Simulation summary

According to r2SCAN meta-GGA, Ta incorporated on the Mo sublattice (Ta$_{Mo}$) (site 3 of 3) in Mo$_3$WSe$_4$Te$_4$ (Pmm2, orthorhombic) (1 in 6) has a net spin moment of the cell of 0.908 μB and a largest spin moment on one atom of 0.282 μB.
According to DFT (PBEsol), the (11-20) surface of BaCa2Zn2Ga2 (R-3m) (6.8 Å film) has a surface energy of 0.84 J/m2.
According to DFT (PBEsol), Se incorporated on the Te sublattice (Se$_{Te}$) in Sc$_7$Te (Cmcm, orthorhombic) (1 in 4) (remark: doubtful: it relaxed to a cell whose proportions differ from the given one's by over 8%) has a density of states within about 0.4 eV of the Fermi level of 1.317 states/eV per atom.
According to DFT-LDA, Sn incorporated on the Bi sublattice (Sn$_{Bi}$) in BiAg$_4$Sb (F$\bar{4}$3m, cubic) (1 in 4) (remark: doubtful: it includes the strain energy of another functional's geometry) has a substitution energy of -0.14 eV.
According to WC, TiMn2Al (Fm-3m) (remark: doubtful) has a calculated band gap of 0.00 eV.
At the DFT (PBEsol) level, a (001) film of LaSn (about 13 Å thick, with Eu for the outermost La) shows a magnetic moment of 1.19 μB/atom.
According to r2SCAN meta-GGA, Co$_4$Zr$_3$Ge$_2$Si$_2$ (Immm, orthorhombic) has a lattice constant a of 3.776 Å, a lattice constant b of 6.497 Å and a lattice constant c of 12.83 Å.
According to HSE06 hybrid DFT, Au incorporated on the Cu sublattice (Au$_{Cu}$) (7-fold site) in Al$_2$Cu$_4$HfSr (P$\bar{6}$m2, hexagonal) (1 in 16) has a substitution energy of -0.77 eV.
At the optB88-vdW level, a neutral vacancy on the Al sublattice (V$_{Al}$) (next to 6 Al, 2 Au and 6 Pd) in Al$_6$AuPd$_5$ (P2/m, monoclinic) (24-atom cell) shows a density of states within about 0.4 eV of the Fermi level of 0.325 states/eV per atom.
According to HSE06 hybrid DFT, a nanosheet of TeO$_3$ has an electron affinity of 6.17 eV.
At the r2SCAN meta-GGA level, InCaO$_2$Cl (C2/m, monoclinic) (remark: doubtful) shows a hole mass (harmonic mean over directions) of 3.692 m_e.
According to optPBE-vdW, SnNi$_2$Pu$_2$ (P4/mbm, tetragonal) (remark: not the ground state) has a magnetic moment of 2.04 μB/atom.
At the r2SCAN meta-GGA level, NbW$_2$TiO$_8$ (Cmmm, orthorhombic) shows a formation energy of -2.53 eV/atom.
At the DFT (PBEsol) level, a neutral vacancy on the O sublattice (V$_{O}$) (3-fold site) in WYO$_4$ (C2/c, monoclinic) (24-atom cell, from the pure elements) shows a formation energy of 5.30 eV.
According to r2SCAN+D3(BJ), Si incorporated on the Al sublattice (Si$_{Al}$) (site 1 of 5) in Al$_5$ScN$_6$ (P3m1, trigonal) (1 in 20) (remark: doubtful: it includes the strain energy of another functional's geometry) has a substitution energy of 1.92 eV.
According to HSE06 hybrid DFT, the Ni$_2$ScGe$_2$(100) surface (I4/mmm, tetragonal) (7.7 Å film) has a work function of 4.37 eV.
According to MACE-MPA-0 (machine-learned potential), As incorporated on the Sn sublattice (As$_{Sn}$) in A15 SnTa$_3$ (1 in 8) has a substitution energy of -0.18 eV.
According to r2SCAN meta-GGA, the Au$_2$CsF$_7$(001) surface (C2/c, monoclinic) (9.4 Å film) has a surface energy of 0.11 J/m2.
At the PBEsol+DMFT level, NiCo$_{10}$Mn (Pmm2, orthorhombic) shows a largest lasting moment of a d shell in the paramagnet of 1.016 μB, a largest instantaneous moment of a d shell of 2.329 μB and a mass enhancement of the quasiparticles of 1.988.
According to HSE06+D3(BJ), S incorporated on the Se sublattice (S$_{Se}$) (site 2 of 4) in 6R-TaSe$_2$ (1 in 16) has a substitution energy of -0.71 eV.
At the r2SCAN meta-GGA level, vanadium incorporated on the W sublattice (site 2 of 2) in Cr$_2$W$_3$N$_5$ (P$\bar{6}$m2, hexagonal) (1 in 12) shows a density of states within about 0.4 eV of the Fermi level of 0.696 states/eV per atom.
At the PBEsol+DMFT level, S substituting for P in BaMnP (P4/nmm) (1 in 8) shows a largest lasting moment of a d shell in the paramagnet of 1.634 μB and a largest instantaneous moment of a d shell of 2.445 μB.
According to HSE06 hybrid DFT, the MgCaS$_2$(001) surface (Cmcm, orthorhombic) (8.2 Å film) has a surface energy of 0.32 J/m2.
At the r2SCAN meta-GGA level, a neutral vacancy on the N sublattice (V$_{N}$) (next to 1 Al and 3 Nb) in AlNb$_3$C$_2$N$_2$ (P3m1, trigonal) (32-atom cell, from the pure elements) shows a formation energy of 2.48 eV.
At the mBEEF level, the PtRh$_2$(100) surface (I4/mmm, tetragonal) (5.4 Å film) shows a calculated band gap of 0.00 eV.
At the r2SCAN+D3(BJ) level, ordered Ga$_2$S$_{1.5}$Te$_{1.5}$ (Cm, monoclinic) shows a formation energy of -0.45 eV/atom.
At the HSE06 hybrid DFT level, the Ca$_4$Sr$_8$Ba(100) surface (I4/m, tetragonal) (7.4 Å film) shows a work function of 2.62 eV.
At the DFT (PBEsol) level, the MnN(101) surface (I4/m, tetragonal) (8.3 Å film) shows a density of states within about 0.2 eV of the Fermi level of 0.691 states/eV per atom, a spin polarisation near the Fermi level of -21.64 % and a largest spin moment on one atom of 1.469 μB.
At the r2SCAN meta-GGA level, In incorporated on the Cd sublattice (In$_{Cd}$) (site 2 of 2) in ordered Cd$_{0.5}$Zn$_{0.5}$O (P2, monoclinic) (1 in 6) shows a lattice constant a of 4.847 Å, a lattice constant b of 4.881 Å, a lattice constant c of 7.512 Å, a mean distance from the doped site to its 4 nearest neighbours of 2.111 Å and a change in volume per atom of 0.414 %.
According to HSE06 hybrid DFT, the Co$_2$Sc$_5$(001) surface (C2/c, monoclinic) (12.6 Å film) has a work function of 3.27 eV.
According to HSE06 hybrid DFT, the ZnCd$_3$S$_2$Te$_2$(11$\bar{2}$0) surface (P3m1, trigonal) (6.4 Å film) has a calculated band gap of 2.62 eV.
According to r2SCAN meta-GGA, Ca$_5$SrSeTe$_5$ (Cm, monoclinic) has a hole mass (harmonic mean over directions) of 0.372 m_e and an energy of mixing from Sr6SeTe5 and Ca6SeTe5 in the C2/m structure of 5.508 meV/atom.